Computed values

DFT-r2SCAN gives rhombohedral indium titanium sulfide InTiS2 (space group R-3m) a compression modulus of 47 GPa.
DFT-r2SCAN gives tetragonal MgZr2In5 intermetallic (space group P4/mmm) a compression modulus of 81 GPa.
DFT-r2SCAN gives triclinic Mg2Ag6Ga3 intermetallic (space group P-1) a compression modulus of 77 GPa.
DFT-r2SCAN predicts that BaMg4Si3 (space group P4/mmm) has a compression modulus of 56 GPa.
DFT-r2SCAN predicts that tetragonal Li7O2Cl3 (space group I4/mmm) has a compression modulus of 49 GPa.
DFT-r2SCAN predicts that rhombohedral ordered Hf0.8Zr0.2N (space group R-3m) has a compression modulus of 268 GPa.
r2SCAN+rVV10 gives orthorhombic iodine (space group Cmce) a compression modulus of 14 GPa. In experiments on it, the bulk modulus is 7.7 GPa (298 K).
DFT-r2SCAN predicts that tetragonal FeCo4 intermetallic (space group I4/m) has a compression modulus of 202 GPa.
r2SCAN+rVV10 gives monoclinic N2S3O5 (space group P2_1/c) a compression modulus of 15 GPa.
DFT-r2SCAN gives orthorhombic YZrGa3 intermetallic (space group Cmmm) a compression modulus of 83 GPa.
r2SCAN+rVV10 predicts that Tb2AuSb4 (space group P-4m2) has a compression modulus of 76 GPa.
r2SCAN+rVV10 gives Ga3Rh(NO2)4(NO3)16 (space group P1) a compression modulus of 18 GPa.
r2SCAN+rVV10 predicts that CNGS (CNGS) has a compression modulus of 115 GPa.
r2SCAN+rVV10 gives orthorhombic cesium silver niobium sulfide Cs2AgNbS4 (space group Fddd) a compression modulus of 19 GPa.
r2SCAN+rVV10 gives orthorhombic aluminum tin oxide Al4SnO7 (space group Pmn2_1) a compression modulus of 54 GPa.
DFT-r2SCAN predicts that orthorhombic barium copper silicide Ba2CuSi (space group Amm2) has a compression modulus of 33 GPa.
DFT-r2SCAN gives Nb2W5 (space group R-3m) a compression modulus of 275 GPa.
DFT-r2SCAN gives monoclinic tritin tetroxide (space group P2_1/c) a compression modulus of 33 GPa.
DFT-r2SCAN predicts that β-calcium metaphosphate has a compression modulus of 57 GPa.
r2SCAN+U gives tetragonal strontium copper magnesium oxide Sr7Cu8MgO16 (space group I-4m2) a compression modulus of 120 GPa.
DFT-r2SCAN gives cubic MgHf3 intermetallic (space group Pm-3m) a compression modulus of 93 GPa.
DFT-r2SCAN predicts that monoclinic Co16Ru47Cd intermetallic (space group Cm) has a compression modulus of 281 GPa.
r2SCAN+rVV10 gives hexagonal CaY3 intermetallic (space group P-6m2) a compression modulus of 34 GPa.
DFT-r2SCAN predicts that hexagonal Ru3Pt intermetallic (space group P-6m2) has a compression modulus of 315 GPa.
DFT-r2SCAN gives cubic ZrNbTc2 intermetallic (space group Fm-3m) a compression modulus of 215 GPa.
r2SCAN+rVV10 gives triclinic UH3CPO5 (space group P-1) a compression modulus of 28 GPa.
DFT-r2SCAN predicts that hexagonal hafnium zirconium nitride Hf5ZrN6 (space group P6_3/mcm) has a compression modulus of 273 GPa.
DFT-r2SCAN predicts that monoclinic Fe2Pt5 intermetallic (space group C2/c) has a compression modulus of 231 GPa.
DFT-r2SCAN predicts that rhombohedral scandium indium selenide ScIn2Se4 (space group R-3m) has a compression modulus of 26 GPa.
DFT-r2SCAN gives monoclinic Ba3CuGa2 intermetallic (space group C2/c) a compression modulus of 27 GPa.
r2SCAN+U+rVV10 predicts that double perovskite strontium nickel molybdate (space group I4/m) has a compression modulus of 158 GPa.
r2SCAN+rVV10 gives tetragonal magnesium zinc iron telluride Mg23Zn8FeTe32 (space group P-42m) a compression modulus of 42 GPa.